Calculated properties

m-hafnium oxide, titanium-silicon pair (Ti_Hf–Si_Hf), charge -1, spin 1/2, about C1 symmetry, nucleus: Ti with 7 O at 2.01 to 2.33 Å and 1 Si at 2.83 Å, part of the defect and with the most spin; DD-PBE0 on HSE06 geometries (remark: not checked against measurements); ⁴⁷Ti quadrupolar coupling constant: -48.9 MHz
magnesium oxide, vacancy-titanium pair (V_O–Ti_Mg), charge +1, spin 1/2, about C2v symmetry, nucleus: Ti with 5 O at 2.01 to 2.13 Å, part of the defect and with the most spin; r2SCAN on HSE06 geometries (remark: not checked against measurements); ⁴⁷Ti quadrupolar coupling constant: 16.2 MHz